At the r2SCAN+U, at the excited state's structure level, KMgP (No. 129) shows an energy separation from the Eu²⁺ 5d level up to the CBM of 0.92 eV.

At the r2SCAN+U, at the excited state's structure level, SrSiF6 (R-3m) shows an energy separation from the Eu²⁺ 5d level up to the CBM of 1.37 eV.